monoclinic Ga2S2Se3 (Cm) by MACE-MPA-0+D3(BJ) (machine-learned potential) (remark: doubtful: the cell and its end members may not have kept one structure) => mixing enthalpy with respect to C2/m Ga2Se5 and C2/m Ga2S5 32.09 meV/atom